Hf6InBi [Pm-3] / HSE (remark: doubtful: it includes the strain energy of another functional's geometry) / formation energy per atom -0.09 eV per atom
Mn2Ir2Co2GaSi [P-4m2], -0.75% (001) biaxial strain / HISS / near-Fermi-level density of states (DOS, window half-width ≈ 0.2 eV) 0.324 states/eV per atom / DOS spin polarization near EF -17.22 % / highest spin moment of any atom 4.036 μ_B / energy relative to the unstrained structure 1.026 meV/atom / half-trace of the in-plane stress tensor (compression negative) -1.744 GPa
Ba2NiAs2 [I4/mmm] / PET-OMat-S (machine-learned potential) / frequency of the lowest Γ-point optical mode (negative values denote imaginary frequencies) 31.67 1/cm
Lu2Rh5B4 [Fmmm] / SOGGA11 / near-Fermi-level density of states (DOS, window half-width ≈ 0.4 eV) 0.323 states/eV per atom
ScGe2BiTe5 [P3m1], -3% (0001) biaxial strain / B1WC / calculated band gap 0.92 eV
Sr2GaNbO6 [I4/m] / GGA-PBEsol / static εr 30.4
Cu2ZnSiS4 [Pc], -1.5% uniaxial strain along [100], other dimensions held / r²SCAN / calculated band gap 2.27 eV; vs experiment: unstrained Cu2ZnSiS4 (wurtz-stannite, Pmn21): band gap = 2.97 eV (300 K, indirect)
K2CdSiS4 [I-42m] / LDA / calculated minimum vertical band gap 1.958 eV
ZrSi4C5 [R3m] / GGA-PBEsol / direction-averaged hole mass mh (harmonic mean) 0.334 m₀
WIn8 [I4/mmm] / HSE / near-Fermi-level density of states (DOS, window half-width ≈ 0.2 eV) 0.547 states/eV per atom
L12 FePd3, -0.8% [110] uniaxial strain / r²SCAN / volume per atom 14.3 A^3/atom
CaPt6B2 [P6/mmm] / HSE / volume per atom 16.2 A^3/atom